Computed values

TaNbW2Co8 in P3m1, Ni_Co (site 2 of 4), 1 out of 24 / mBEEF (remark: doubtful: it includes the strain energy of another functional's geometry) / substitution energy -0.05 eV
CaLa5S8 in I-4, Sr_La (site 1 of 2), 1 out of 10 / DFT-HSE06 / substitution energy -0.22 eV
Ca2Bi2Se5 in P-3m1, Mg_Bi, 1 out of 8 / r2SCAN+D3(BJ) / substitution energy -0.93 eV
MnNiN2 in I-42d, Zn_Ni, 1 out of 8 / optB88-vdW (remark: doubtful: it includes the strain energy of another functional's geometry) / substitution energy 0.20 eV
Ti2SiMoC4 in P3m1, B substituting for C (next to 1 Si and 3 Ti), 1 in 16 / LAK (remark: doubtful: it includes the strain energy of another functional's geometry) / substitution energy 2.11 eV
W2MoVS8 in Imm2, P_S (site 3 of 4), 1 out of 16 / HSE06+D3(BJ) (remark: doubtful: the cells may differ in a second way, such as a distortion that only some of them made, so their differences needn't come from the stated change) / substitution energy 2.16 eV
CoGaGe in Pnma, Ir_Co, 1 out of 8 / DFT-HSE06 / substitution energy -0.92 eV
ordered ZnS0.25Se0.75 in P-4m2, Al_Zn (next to 4 Se), 1 out of 16 / r2SCAN+rVV10 / substitution energy 1.36 eV
CrB-type nickel monoboride, F_B, 1 out of 12 / DFT-HSE06 / substitution energy 1.26 eV
CaCuPtGe2 in I-4m2, Hf_Ca, 1 out of 5 / r2SCAN+D3(BJ)-ATM / substitution energy 1.31 eV
Ba2HfSe4 in P21/m, Lu_Hf, 1 out of 4 / r2SCAN+rVV10 (remark: doubtful) / substitution energy 0.84 eV
manganese mononitride in I4/mmm, S_N, 1 out of 16 / optB88-vdW (remark: doubtful: it includes the strain energy of another functional's geometry) / substitution energy 1.53 eV
D019 WCo3, Sn_Co, 1 out of 18 / DFT-PBEsol / substitution energy 1.76 eV
La2Au3ZnGa4 in P-4m2, In_Ga (site 1 of 3), 1 out of 16 / DFT-r2SCAN / substitution energy 0.24 eV
BaCu6SeTe6 in P2, Sb substituting for Te (site 2 of 4), 1 in 12 / DFT-r2SCAN / substitution energy 0.81 eV
zinc-blende InSb in F-43m, Au substituting for In, 1 in 16 / BLYP (remark: doubtful: it includes the strain energy of another functional's geometry) / substitution energy 0.91 eV
L12 Pt3Sn in Pm-3m, Ni substituting for Sn, 1 in 8 / DFT-r2SCAN / substitution energy 1.61 eV
Pd2In3 in P-3m1, Pb substituting for In (6-fold site), 1 in 18 / r2SCAN+SOC (remark: doubtful: it includes the strain energy of another functional's geometry) / substitution energy 0.99 eV
rock-salt gallium(II) telluride in Fm-3m, Au_Ga, 1 out of 16 / r2SCAN+SOC (remark: doubtful) / substitution energy 0.25 eV
Ru2Pt3 in R-3m, Pd substituting for Pt (next to 12 Pt), 1 in 21 / DFT-PBEsol / substitution energy -0.10 eV
Ti4WCo3 in P4/mmm, Hf_Ti (next to 4 Co, 6 Ti and 4 W), 1 out of 16 / DFT-PBEsol / substitution energy 0.41 eV
Ti3AlC2 in P63/mmc, Fe substituting for Al, 1 in 8 / DFT-PBEsol / substitution energy 2.09 eV
FrScSe2 in P63/mmc, Cs substituting for Fr, 1 in 8 / PET-MAD-S 1.6 (machine-learned potential) / substitution energy -0.50 eV
CrTi3C2N2 in P4mm, P substituting for C (next to 1 Cr and 5 Ti), 1 in 8 / DFT-PBEsol / substitution energy 1.72 eV